Calculated properties

A complex of the hydrogen interstitial and a gallium vacancy defect in gallium monoarsenide (charge -1, spin 1/2, about Cs symmetry, nucleus: As with 4 Ga at 2.45 to 2.47 Å, 4.14 Å from the atom with the most spin, mean of 2 alike) was studied in HSE06 hybrid DFT (remark: probably depends on the cell's size; the isotropic part lacks core polarization; in a test radical the isotropic part was over 25% off the all-electron value), where its smallest-magnitude principal value of the ⁷⁵As hyperfine tensor equals -2.96 MHz, its intermediate-magnitude principal value of the ⁷⁵As hyperfine tensor equals -3.22 MHz and its principal HFCC A(⁷⁵As), greatest in magnitude equals 26.8 MHz.